GFN1-xTB (tight binding) predicts that SiGe (P3m1) has a volume of 23.1 Å³ per atom.

GGA-PBEsol predicts that GaAlB2N4 (P3m1) (-1.5% biaxial strain in the (0001) plane) has a volume of 8.1 Å³ per atom.